First-principles data

B3LYP-D4/C-PCM gives the intermediate in the aqueous cleavage of the Hf-O bond of Hf(OH)3-OAl(OH)2(H2O) (a cluster model of doped or mixed HfO2) by F⁻ (3 further explicit waters, etchant at 1 mol/L, a path on which the metal first binds the new group; at this point: with the bond whole and a new group other than water on the metal) a Hf-O bond distance (bond to the leaving group) of 2.246 Å, a hafnium–fluorine distance in the new bond of 2.032 Å and an angle subtended at the central atom by the added group and the leaving group of 89 °.

ωB97X-D3(BJ) predicts that gaseous Hf(OH)⁺ (singlet, cation of: hydroxohafnium) has a Hf–O distance of 1.809 Å.

ωB97X-D3(BJ) gives gaseous Hf(OEt)3 (name: triethoxohafnium) a center-to-ligand Hf-O separation of 1.928 Å, a smallest ∠(O–Hf–O) of 119 ° and a largest angle subtended at Hf by two O atoms of 120 °.

ωB97X-D3(BJ) gives the reactant complex of the gas-phase reaction Hf(CH3O)3Cp + HOSiH2OSiH2OH → Hf(OSiH2OSiH2OH)(CH3O)2Cp + CH3OH (singlet; second reactant: a molecular model of a pair of neighbouring silanols; surface modeled: silica) a Hf-O bond length (bond that breaks during the reaction) of 1.95 Å, a MBO(Hf–O) for the bond broken during the reaction of 1.04, a H-O bond length (bond that breaks during the reaction) of 0.97 Å, a MBO(H–O) for the bond broken during the reaction of 0.91, a distance between the Hf and O atoms that become bonded in the reaction of 2.24 Å and a Mayer bond order for the hafnium–oxygen bond established in the course of the reaction of 0.35.

B3LYP-D4/C-PCM gives the second intermediate in the aqueous cleavage of the Hf-O bond of Hf(OH)3-OZr(OH)3 (a cluster model of doped or mixed HfO2) by H3PO4 (3 further explicit waters, etchant at 1 mol/L, a path on which the metal first binds the new group; at this point: with the bond whole and a new group other than water on the metal) a Hf-O bond distance (bond to the leaving group) of 2.194 Å.

B3LYP-D4/C-PCM gives the first intermediate in the aqueous cleavage of the Hf-O bond of Hf(OH)3-OSi(OH)3 (a cluster model of a silicate of Hf) by HCl (3 further explicit waters, etchant at 1 mol/L, its parts already together, a path on which the metal first binds the new group; at this point: with the bond whole and a new group other than water on the metal) a Hf-O bond distance (bond to the leaving group) of 2.018 Å, a hafnium–chlorine distance in the new bond of 2.540 Å and an angle subtended at the central atom by the added group and the leaving group of 167 °.

ωB97X-D3(BJ) predicts that the transition state of the gas-phase reaction Hf(CH3O)3Cp + SiH(OSiH3)3 → Hf(Si(OSiH3)3)(CH3O)2Cp + CH3OH (singlet path; second reactant: a molecular model of a hydride; surface modeled: silica) has a r(Hf–O) for the bond being broken of 2.19 Å, a Hf–O Mayer BO (bond being broken) of 0.52, a r(H–Si) for the bond being broken of 1.86 Å, a H–Si Mayer BO (bond being broken) of 0.41, a bond-forming Hf···Si distance of 2.98 Å and a Mayer bond index for the forming Hf-Si bond of 0.44.

ωB97X-D3(BJ) gives the gas-phase reaction Hf(CH3)2Cp2 + C6H5OH → Hf(OC6H5)(CH3)2Cp + CpH (second reactant: a molecular model of a phenolic hydroxyl; surface modeled: an oxidised carbon mask, or a resist) a newly formed Hf–O bond distance in product 1 of 1.95 Å, a BO_Mayer(Hf–O) of the new bond in product 1 of 0.98, a Hirshfeld partial charge on the Hf atom of the first product of 0.68 e, a newly formed H–C bond distance in product 2 of 1.11 Å and a H–C Mayer bond order in the second product (new bond) of 0.92.

ωB97X-D3(BJ) gives the gas-phase reaction Hf(CH3)2Cp2 + HOSiH2OSiH2OH → Hf(OSiH2OSiH2OH)(CH3)2Cp + CpH (second reactant: a molecular model of a pair of neighbouring silanols; surface modeled: silica) (remark: the new group bends back onto the metal, which a surface may not allow) a newly formed Hf–O bond distance in product 1 of 2.00 Å, a BO_Mayer(Hf–O) of the new bond in product 1 of 0.86 and a Hirshfeld partial charge on the Hf atom of the first product of 0.65 e.

ωB97X-D3(BJ) gives the gas-phase reaction Hf(CH3O)3Cp + Si(OH)(NH2)3 → Hf(OSi(NH2)3)(CH3O)2Cp + CH3OH (second reactant: a molecular model of a silanol on nitride; surface modeled: silicon nitride) a newly formed Hf–O bond distance in product 1 of 1.97 Å, a BO_Mayer(Hf–O) of the new bond in product 1 of 0.95, a Hirshfeld partial charge on the Hf atom of the first product of 0.74 e, a newly formed H–O bond distance in product 2 of 0.96 Å and a H–O Mayer bond order in the second product (new bond) of 0.98.

PBE0-D3(BJ) gives gaseous Hf(OMe)3(SMe) a r(Hf-O) between the central atom and the ligand of 1.906 Å, a r(Hf-S) between the central atom and the ligand of 2.450 Å, an IAO atomic charge at the Hf center of 1.45 e and an atoms-in-molecules (AIM) charge of the central Hf atom of 2.57 e.

B3LYP-D4/C-PCM gives the first transition state in the aqueous cleavage of the Hf-O bond of Hf(OH)3-OSi(OH)3 (a cluster model of a silicate of Hf) by HCl (3 further explicit waters, etchant at 1 mol/L, its parts already together, a path on which the metal first binds the new group; at this point: Hf-Cl forms) a Hf-O bond distance (bond to the leaving group) of 2.011 Å, an imag. freq. (abs. value) of 80 1/cm, a d(Hf–Cl) of the forming bond of 3.450 Å and an angle between the forming bond and the leaving-group bond of 74 °.

B3LYP-D4/C-PCM gives the first transition state in the aqueous cleavage of the Hf-O bond of Hf(OH)3-OY(OH)2(H2O) (a cluster model of doped or mixed HfO2) by HF2⁻ (3 further explicit waters, etchant at 1 mol/L, a path on which the metal first binds the new group; at this point: Hf-F forms) a Hf-O bond distance (bond to the leaving group) of 2.139 Å, an imag. freq. (abs. value) of 94 1/cm, a d(Hf–F) of the forming bond of 3.047 Å and an angle between the forming bond and the leaving-group bond of 75 °.

B3LYP-D4/C-PCM predicts that the first transition state in the aqueous cleavage of the Hf-O bond of Hf(OH)3-OSi(OH)3 (a cluster model of a silicate of Hf) by F⁻ (3 further explicit waters, etchant at 1 mol/L, a path on which the metal first binds the new group; at this point: Hf-F forms) has a Hf-O bond distance (bond to the leaving group) of 2.017 Å, an imag. freq. (abs. value) of 80 1/cm, a d(Hf–F) of the forming bond of 3.070 Å and an angle between the forming bond and the leaving-group bond of 78 °.

B3LYP-D4/C-PCM gives the transition state in the aqueous cleavage of the Hf-O bond of Hf(OH)3-OHf(OH)3 (a cluster model of HfO2) by water (3 further explicit waters, in pure water, hydrolysis; at this point: Hf-O breaks) a Hf-O bond distance (bond to the leaving group) of 3.075 Å and an imag. freq. (abs. value) of 92 1/cm.

B3LYP-D4/C-PCM gives the TS3 structure on the aqueous-phase pathway for Hf–O scission of Hf(OH)₃-OHf(OH)₃ (a molecular model of HfO₂) by the HF₂⁻ anion (no further explicit waters, etchant at 1 mol/L, a path on which the metal first binds the new group; at this point: H transfer) a Hf-O bond distance (bond to the leaving group) of 2.063 Å and an imag. freq. (abs. value) of 1381 1/cm.

ωB97X-D3(BJ) gives the gas-phase reaction Hf(CH3O)3Cp + C6H5OH → Hf(OC6H5)(CH3O)2Cp + CH3OH (second reactant: a molecular model of a phenolic hydroxyl; surface modeled: an oxidised carbon mask, or a resist) a newly formed Hf–O bond distance in product 1 of 1.98 Å, a BO_Mayer(Hf–O) of the new bond in product 1 of 0.91, a Hirshfeld partial charge on the Hf atom of the first product of 0.73 e, a newly formed H–O bond distance in product 2 of 0.96 Å and a H–O Mayer bond order in the second product (new bond) of 0.98.

B3LYP-D4/C-PCM predicts that the intermediate in the aqueous cleavage of the Hf-O bond of Hf(OH)3-OAl(OH)2(H2O) (a cluster model of doped or mixed HfO2) by HCl (3 further explicit waters, etchant at 1 mol/L, its parts already together, a path on which the metal first binds the new group; at this point: with the bond whole and a new group other than water on the metal) has a Hf-O bond distance (bond to the leaving group) of 2.188 Å, a hafnium–chlorine distance in the new bond of 2.504 Å and an angle subtended at the central atom by the added group and the leaving group of 163 °.

B3LYP-D4/C-PCM gives TS1 for Hf–O cleavage by HF in the HfO₂ cluster model Hf(OH)₃-OHf(OH)₃ in aqueous solution (3 further explicit waters, etchant at 1 mol/L, a path on which the metal first binds the new group; at this point: Hf-F forms) a Hf-O bond distance (bond to the leaving group) of 2.133 Å, an imag. freq. (abs. value) of 82 1/cm, a d(Hf–F) of the forming bond of 2.968 Å and an angle between the forming bond and the leaving-group bond of 73 °.

ωB97X-D3(BJ) gives the gas-phase reaction HfCl4 + Si(OH)(NH2)3 → Hf(OSi(NH2)3)Cl3 + HCl (second reactant: a molecular model of a silanol on nitride; surface modeled: silicon nitride) (remark: the new group bends back onto the metal, which a surface may not allow) a newly formed Hf–O bond distance in product 1 of 1.96 Å, a BO_Mayer(Hf–O) of the new bond in product 1 of 1.05 and a Hirshfeld partial charge on the Hf atom of the first product of 0.66 e.

ωB97X-D3(BJ) predicts that the transition state of the gas-phase reaction Hf(CH3O)3Cp + HOSiH2OSiH2OH → Hf(OSiH2OSiH2OH)(CH3O)3 + CpH (singlet path, step 2 of 2; path: direct proton transfer from the second OH; second reactant: a molecular model of a pair of neighbouring silanols; surface modeled: silica) has a distance between the Hf and O atoms that become bonded in the reaction of 2.24 Å, a Mayer bond order for the hafnium–oxygen bond established in the course of the reaction of 0.48, a distance between the H and C atoms that become bonded in the reaction of 1.10 Å, a Mayer bond order for the hydrogen–carbon bond established in the course of the reaction of 0.90, a distance between the H and O atoms that become bonded in the reaction of 1.22 Å and a Mayer bond order for the hydrogen–oxygen bond established in the course of the reaction of 0.43.

ωB97X-D3(BJ) gives gaseous Hf(OtBu)2⁺ (doublet, cation of: bis(tert-butoxo)hafnium) a center-to-ligand Hf-O separation of 1.840 Å and an O–Hf–O angle of 113 °.

B3LYP-D4/C-PCM gives the first transition state in the aqueous cleavage of the Hf-O bond of Hf(OH)3-OZr(OH)3 (a cluster model of doped or mixed HfO2) by H2O2 (keeping its O-O bond) (3 further explicit waters, etchant at 1 mol/L, a path on which the metal first binds the new group; at this point: Hf-O forms) a Hf-O bond distance (bond to the leaving group) of 2.218 Å, an imag. freq. (abs. value) of 57 1/cm, a d(Hf–O) of the forming bond of 3.331 Å and an angle between the forming bond and the leaving-group bond of 89 °.

B3LYP-D4/C-PCM gives the second transition state in the aqueous cleavage of the Hf-O bond of Hf(OH)3-OY(OH)2(H2O) (a cluster model of doped or mixed HfO2) by HF (3 further explicit waters, etchant at 1 mol/L, a path on which the metal first binds the new group; at this point: Hf-O breaks) a Hf-O bond distance (bond to the leaving group) of 3.229 Å and an imag. freq. (abs. value) of 113 1/cm.